We ran r2SCAN on the P$_{Si}$-H$_{i}$ associate in beta-Si$_{3}$N$_{4}$ (charge state -2) and found that its Q_N (Bader, single atom at r = 3.7 Å from the defect centre) is -2.31 e and its Q_N (Bader, single atom at r = 4.0 Å from the defect centre) is -2.31 e.